{"compound": "Cu₃NiO₄", "space_group": "No. 69", "method": "rev-vdW-DF2", "remark": "doubtful: it includes the strain energy of another functional's geometry", "energy of mixing from CuO and NiO in the P42/mmc structure [meV/atom]": 1.941}